Simulation summary

DFT-PBEsol run on GeSiW (space group Cmcm, orthorhombic), (010) biaxial strain, ε = +2% (remark: doubtful) finished: density of states N(E) averaged over approximately E_F ± 0.2 eV = 0.142 states/eV per atom
TPSS run on α-hafnium finished: density of states N(E) averaged over approximately E_F ± 0.2 eV = 0.785 states/eV per atom, average v_F = 4.020 10⁵ m/s
DFT-PBEsol run on Mn2PbSb (space group P-6m2, hexagonal) finished: density of states N(E) averaged over approximately E_F ± 0.2 eV = 0.562 states/eV per atom, average v_F = 4.723 10⁵ m/s, spin polarisation near the Fermi level = -8.22 %, maximum site-projected spin moment = 3.191 μ_B
DFT-PBE run on ordered Mg0.75Hg0.25 (space group Pm-3m, cubic) finished: density of states N(E) averaged over approximately E_F ± 0.2 eV = 0.394 states/eV per atom, average v_F = 11.06 10⁵ m/s
DFT-PBEsol run on NbSi4V2Zr (space group Pmm2, orthorhombic) finished: density of states N(E) averaged over approximately E_F ± 0.2 eV = 0.702 states/eV per atom
DFT-PBEsol run on TiOCl, sheet finished: density of states N(E) averaged over approximately E_F ± 0.2 eV = 0.482 states/eV per atom
DFT-PBEsol run on L12 Ni3Pt, at 8 GPa finished: density of states N(E) averaged over approximately E_F ± 0.2 eV = 1.591 states/eV per atom, spin polarisation near the Fermi level = -65.39 %, maximum site-projected spin moment = 0.694 μ_B
PW91 run on RhGe (space group Pm-3m), +2.25% shear strain between [110] and [001] finished: density of states N(E) averaged over approximately E_F ± 0.2 eV = 1.197 states/eV per atom, average v_F = 3.345 10⁵ m/s, strain energy per atom = 0.769 meV atom⁻¹, stress in shear = 0.786 GPa
DFT-PBEsol run on Al5CoNi2Pt2 (space group C2/m, monoclinic), -1.6% [010] uniaxial strain finished: density of states N(E) averaged over approximately E_F ± 0.2 eV = 0.435 states/eV per atom, strain energy per atom = 1.461 meV atom⁻¹, axial stress under uniaxial loading (tensile positive) = -2.061 GPa
WC run on Ag2Mg (space group Cmcm, orthorhombic), at 12 GPa (remark: doubtful: it relaxed to a cell whose proportions differ from the given one's by over 8%) finished: density of states N(E) averaged over approximately E_F ± 0.2 eV = 0.270 states/eV per atom
DFT (LDA) run on Al4Co3Ni (space group R3, rhombohedral), -1% [11-20] uniaxial strain finished: density of states N(E) averaged over approximately E_F ± 0.2 eV = 0.776 states/eV per atom
rSCAN run on B1 gallium arsenide finished: density of states N(E) averaged over approximately E_F ± 0.2 eV = 0.531 states/eV per atom, average v_F = 9.256 10⁵ m/s, ΔE relative to the ZB phase = 424.6 meV atom⁻¹
DFT (r2SCAN) run on W2Si3Ge (space group Amm2), +2.4% biaxial strain in the (001) plane finished: density of states N(E) averaged over approximately E_F ± 0.2 eV = 0.094 states/eV per atom, strain energy per atom = 23.72 meV atom⁻¹, ⟨σ_∥⟩ (tension positive) = 11.03 GPa
LDA (VWN) run on Ti2MnFe (space group P4/mmm), +2.25% biaxial strain in the (001) plane finished: density of states N(E) averaged over approximately E_F ± 0.2 eV = 0.786 states/eV per atom, average v_F = 3.251 10⁵ m/s, spin polarisation near the Fermi level = -24.71 %, maximum site-projected spin moment = 0.501 μ_B
DFT (r2SCAN) run on C5HfNb3W (space group R3m, rhombohedral) finished: density of states N(E) averaged over approximately E_F ± 0.2 eV = 0.291 states/eV per atom
DFT-PBE run on ReS3TeTi (space group P3m1, trigonal) finished: density of states N(E) averaged over approximately E_F ± 0.2 eV = 0.822 states/eV per atom